DFT results

| crystal | symmetry | case | theory | remark | smallest-magnitude principal value of the ⁶⁹Ga hyperfine tensor [MHz] | intermediate-magnitude principal value of the ⁶⁹Ga hyperfine tensor [MHz] | largest-magnitude principal value of the ⁶⁹Ga hyperfine tensor [MHz] |
|---|---|---|---|---|---|---|---|
| wurtzite GaN | P6₃mc, No. 186 | Li dopant on a Ga site neighboring a Si dopant on a Ga site (LiGa–SiGa), charge +1, spin 1, about C1 symmetry, nucleus: Ga with 4 N at 1.92 to 1.95 Å, 1.95 Å from the atom with the most spin | hybrid DFT (HSE06) | the isotropic part lacks core polarization | -50.9 | -52.8 | -53.3 |